Simulation summary

RuCo in R-3m by PET-OMat-S (machine-learned potential) (remark: not the ground state) -> relative energy vs. the Cmmm polymorph -193.9 meV/atom
CoAg in R-3m by EAM (force field) -> relative energy vs. the Cmmm polymorph -58.77 meV/atom
MoAg in Pm-3m by DFT-r2SCAN (remark: doubtful: it includes the strain energy of another functional's geometry) -> relative energy vs. the Cmmm polymorph 504.1 meV/atom
CoFe in R-3m by r2SCAN+rVV10 (remark: doubtful: it includes the strain energy of another functional's geometry) -> relative energy vs. the Cmmm polymorph 74.13 meV/atom
AuAl in R-3m by AM05 (remark: doubtful: it includes the strain energy of another functional's geometry) -> relative energy vs. the Cmmm polymorph -6.42 meV/atom
Nb2O5 in I4/mmm by DFT-PBE -> relative energy vs. the Cmmm polymorph 81.33 meV/atom
MnFe3 in P-6m2 by DFT-r2SCAN (remark: doubtful) -> relative energy vs. the Cmmm polymorph -82.62 meV/atom
CoNi3 in P63/mmc by EAM (force field) -> relative energy vs. the Cmmm polymorph 10.34 meV/atom
AgAl in R-3m, started as R-3m by EAM (force field) -> relative energy vs. the Cmmm polymorph -11.90 meV/atom
PtCu in Pm-3m by DFT-PBEsol (remark: doubtful: it includes the strain energy of another functional's geometry) -> relative energy vs. the Cmmm polymorph -13.41 meV/atom
WMn in Pm-3m by DFT-PBE (remark: not the ground state; doubtful: it includes the strain energy of another functional's geometry) -> relative energy vs. the Cmmm polymorph 3.55 meV/atom
RhCo3 in P-6m2 by PET-OMat-S (machine-learned potential) -> relative energy vs. the Cmmm polymorph -20.77 meV/atom
AgZr2 in Fd-3m by AM05 (remark: doubtful: it includes the strain energy of another functional's geometry) -> relative energy vs. the Cmmm polymorph -5.19 meV/atom
AsTaO4 in Pnna by RPBE (remark: doubtful: it includes the strain energy of another functional's geometry) -> relative energy vs. the Cmmm polymorph -184.8 meV/atom
Ta2O5 in Cmmm, starting from the P2/m structure by DFT (LDA) -> relative energy vs. the Cmmm polymorph 0.00 meV/atom
NbW in R-3m by SevenNet-0 (machine-learned potential) (remark: doubtful: it relaxed to a cell whose proportions differ from the given one's by over 8%) -> relative energy vs. the Cmmm polymorph 82.40 meV/atom
ZrSi in Pm-3m by MACE-MPA-0 (machine-learned potential) -> relative energy vs. the Cmmm polymorph 162.0 meV/atom
PbSrZr2O6 in Amm2 by MACE-MPA-0 (machine-learned potential) -> relative energy vs. the Cmmm polymorph 10.78 meV/atom
BiTaO4 in I41/a by DFT (LDA) (remark: doubtful: it includes the strain energy of another functional's geometry) -> relative energy vs. the Cmmm polymorph -106.6 meV/atom
HfSi in P63/mmc, wurtzite input cell by DFT-PBEsol (remark: doubtful: it includes the strain energy of another functional's geometry) -> relative energy vs. the Cmmm polymorph 392.7 meV/atom
TiSi in Fm-3m by DFT-PBE (remark: doubtful: it includes the strain energy of another functional's geometry) -> relative energy vs. the Cmmm polymorph 87.49 meV/atom
Mg3ZnO4 in Pm-3m by PW91 (remark: doubtful: it includes the strain energy of another functional's geometry) -> relative energy vs. the Cmmm polymorph -1.01 meV/atom